Calculated properties

Q: What does r2SCAN give for Gd5Ru19P12 (space group P-62m)?
A: The shortest Ru–P bond length is 2.26 Å, the shortest Gd–P bond length is 2.98 Å and the shortest Gd–Ru bond length is 3.03 Å.

Task: estimate the r2SCAN result for CaAuIn (space group P63/mmc).
Answer: shortest Au–In bond length 2.78 Å and shortest Ca–Au bond length 3.30 Å

Task: estimate the r2SCAN+rVV10 result for Cs2CdSiSe4 (space group Fddd).
Answer: shortest Si–Se bond length 2.29 Å, shortest Cd–Se bond length 2.63 Å and shortest Cs–Se bond length 3.65 Å

Task: estimate the r2SCAN result for TiZn2Ge (space group P4/mmm).
Answer: shortest Ti–Ge bond length 2.70 Å and closest Zn–Zn contact distance 2.70 Å